rev-vdW-DF2 run on SnBiSbTe4 [R3m] finished: theoretical widest gap in the density of states around E_F = 0.223 eV, theoretical occupied-unoccupied gap = 0.223 eV
r2SCAN meta-GGA run on rhombohedral HfTa3C4 [R-3m], under +3% of biaxial strain in the (111) plane finished: density of states within about 0.4 eV of the Fermi energy = 0.316 states/eV per atom
r²SCAN+D3(BJ)-ATM run on cubic LaY3Al4O12 [Im-3m] (remark: doubtful: the cell and its end members may not have kept one structure) finished: formation energy referenced to the Pm-3m phases of LaAlO3 and YAlO3 = 4.266 meV atom⁻¹
SevenNet-l3i5 (machine-learned potential) run on Mn2SiGe [P21], (001) surface, 13.8 Å film finished: surface energy per unit area = 1.6 J m-2